compound & symmetry & case & theory & remark & highest-frequency Γ mode without LO–TO splitting [cm^-1] \\
\hline
AgTi$_2$ & I4/mmm & [001] axis strained uniaxially by -1.5% & SevenNet-l3i5 (machine-learned potential) & without LO-TO splitting & 273 \\